{"formula": "RhAl2Ni", "sg": "No. 156", "xc": "r²SCAN", "remark": "doubtful: it includes the strain energy of another functional's geometry", "formation energy per atom [eV atom⁻¹]": -0.27}
{"formula": "Sn2CGe", "sg": "No. 156", "xc": "GGA-PBEsol", "formation energy per atom [eV atom⁻¹]": 0.64}
{"formula": "LiVTe2", "sg": "No. 166", "xc": "PET-OMat-S (machine-learned potential)", "formation energy per atom [eV atom⁻¹]": -0.53}
{"formula": "Ge2SSe", "sg": "No. 14", "xc": "rVV10", "formation energy per atom [eV atom⁻¹]": -0.35}
{"formula": "In2GaP3", "sg": "No. 8", "case": "Cm order", "xc": "MACE-MPA-0 (machine-learned potential)", "formation energy per atom [eV atom⁻¹]": -0.28}
{"formula": "VMoTe4", "sg": "No. 10", "xc": "MACE-MPA-0 (machine-learned potential)", "remark": "doubtful: it includes the strain energy of another functional's geometry", "formation energy per atom [eV atom⁻¹]": -0.21}
{"formula": "MoN", "sg": "No. 139", "experiment": "MoN (phase not stated): formation enthalpy = -70 kJ/mol, or -0.363 eV/atom", "xc": "optB88-vdW", "formation energy per atom [eV atom⁻¹]": -0.54}
{"formula": "La4TiCAs4", "sg": "No. 187", "xc": "GGA-PBEsol", "formation energy per atom [eV atom⁻¹]": -0.65}
{"formula": "Re2FeCu", "sg": "No. 25", "xc": "GGA-PBE", "formation energy per atom [eV atom⁻¹]": 0.22}
{"formula": "CoAuSn8", "sg": "C222", "xc": "r²SCAN", "formation energy per atom [eV atom⁻¹]": 0.03}
{"formula": "HfZrSi2O8", "sg": "No. 21", "xc": "RPBE", "remark": "doubtful: it includes the strain energy of another functional's geometry", "formation energy per atom [eV atom⁻¹]": -2.62}
{"formula": "Hf2Si4C5", "sg": "No. 166", "xc": "rev-vdW-DF2", "remark": "doubtful: it includes the strain energy of another functional's geometry", "formation energy per atom [eV atom⁻¹]": -0.24}
{"formula": "Na4Mn4PAs3", "sg": "P4mm", "xc": "r²SCAN", "remark": "doubtful: it includes the strain energy of another functional's geometry", "formation energy per atom [eV atom⁻¹]": -0.67}
{"formula": "HfWV2O8", "sg": "No. 35", "xc": "GGA-PBEsol", "formation energy per atom [eV atom⁻¹]": -2.58}
{"formula": "CaAl2HfO6", "sg": "No. 155", "xc": "GGA-PBEsol", "remark": "doubtful: it includes the strain energy of another functional's geometry", "formation energy per atom [eV atom⁻¹]": -3.19}
{"formula": "Ga5P3As2", "sg": "No. 44", "xc": "r²SCAN", "formation energy per atom [eV atom⁻¹]": -0.49}